DFT results

hexagonal NiSe in P63/mmc was studied in PBE, where its density of states within about 0.2 eV of the Fermi level equals 0.708 states/eV per atom.